compound, symmetry, system, functional, remark, result
Al(CH3)2ClF dissociation into Al(CH3)ClF and CH3 on the Al-terminated (110) surface of γ-TiAl, -, -, rev-vdW-DF2, this method puts whole depositions too far uphill, ΔE_rxn (species adsorbed separately) 0.00 eV
gas-phase reaction GaH2(OH) → GaH(OH) + H, -, -, ωB97M(2)//PBE0-D3(BJ), not checked against measurements, BDE at 298 K 332.2 kJ/mol
Σ13(320) symmetric tilt grain boundary with a [001] tilt axis in bcc Mo, -, -, PBEsol, the same calculation in r2SCAN missed its lab check, "grain-boundary energy, γ_GB 1.874 J/m^2"
NH2 adsorbed on Ru(0001) precovered with 1.9 chd per nm², -, "1.59 nm² cell, chd: 1,3-cyclohexadiene", RPBE//rev-vdW-DF2, the same calculation in rev-vdW-DF2 missed its lab check on clean surfaces; the clean surface's cell may differ in width, change in E_ads with respect to the pristine surface (positive = less strongly bound) 0.18 eV
LaCu2, P6/mmm, r2SCAN lattice parameters and atomic positions, HSE06 + Boltzmann transport with a constant relaxation time, the same calculation in r2SCAN missed its lab check on Hall coefficients for a constant mean free path; the mean Hall coefficient's sign depends on the scattering that is assumed, "weak-field ordinary Hall coefficient at 295 K with the magnetic field along the a axis -1.01 ×10⁻¹⁰ m³/C; weak-field ordinary Hall constant at 295 K for a c-axis field (positive if hole-like) -1.33 ×10⁻¹⁰ m³/C; 295 K ordinary Hall coeff. (low field, avg. over directions, − for electrons, + for holes) -1.12 ×10⁻¹⁰ m³/C"
"bare, unpassivated (110) RuAl", -, "surface Ru atom (bonded to H, 6 Al and 4 Ru, and to Si of the adsorbate; 0.1 Å above the adsorbate-free surface's top heavy atom) beside reacted SiHCl3 (split into Cl2Si (on Ru), H (on Ru) and Cl (on Al and Ru)), areal coverage of 1.00 per square nanometer", PBEsol ΔSCF on r2SCAN+rVV10 geometries, "its lab check passed, but had no case like this; its calibration, in a metal, may not carry over; other products may be lower", Ru 3d5/2 XPS peak position on a Fermi-referenced binding-energy scale calibrated with one measured line 278.93 eV
non-crystalline TiO2 with 4.1 surface OH groups per square nanometer, -, "H2 adsorbed on a full inhibitor layer of butylphosphonic acid (bound by BuPO3H2 + OH* → PC4H10O3* + H2O; 3.4 per nm²), cell footprint 1.46 nm²", r2SCAN+rVV10, one patch of a glass that a learned potential made, nearest-neighbor distance from the molecule's H to surface O 2.56 Å; total Bader charge of the adsorbed molecule 0.00 e
"As dangling bond with one As, one Ga and one In back-bond near the Al2O3/As-terminated In0.5Ga0.5As(001) interface", -, "1.4 Å into the In0.5Ga0.5As from interface 2, the lower As-terminated (001) face of In0.5Ga0.5As against Al2O3, total charge 0, reaction: As• + NH3 → As-NH2 + H", RPBE, "one path at one site in one model; the bonds that change differ from those named; the released atom ends up bonded, not free; the products have a lower arrangement; not checked against measurements", E_FS relative to neutral DB + NH3(g) 0.39 eV
tetragonal PbTiO3, P4mm, interstitial Cl, DD-RSH-CAM, -, "nearest-neighbour Cl–O distance, charge state +3 1.63 Å"
Co_i in a-SiOCN:H (11% H), -, "q = +1, mean over supercells", HSE06 on r2SCAN geometries, not checked against measurements; the glass is a bond-switching model, diffusion barrier for 10 Å of travel starting at the global-minimum site 0.98 eV
reaction of H2O2 with Sc(OH)2(H2O)–OSc(OH)2(H2O) (model compound for Sc2O3) in water that cleaves the Sc–O linkage but not the reagent's O–O bond, -, "microsolvated by 3 extra waters, 1 mol/L etchant, metal binds the entering ligand first", r2SCAN-D4/SMD//B3LYP-D4, "this method missed its lab check; the change with temperature is unreliable; the metal has fewer neighbors than in many solids, so may react far more easily than its film; the metal may hold too few waters; ωB97M-V's barriers on metals are below measured ones; forms with a further bridge, which can be much lower, were left out", log10 of the reaction rate per bond in 1/s from the Eyring equation at 80 °C with 1 M etchant 6.8
an isolated pair of neutral P and Rh atoms, -, lowest electronic state found, scalar-relativistic r2SCAN, -, E(HOMO) at a distance of 0.2 Å -6.78 eV; E(HOMO) at a distance of 0.25 Å -6.97 eV; E(HOMO) at a distance of 0.3 Å -7.06 eV; E(HOMO) at a distance of 0.35 Å -5.46 eV; E(HOMO) at a distance of 0.4 Å -5.29 eV; E(HOMO) at a distance of 0.45 Å -5.12 eV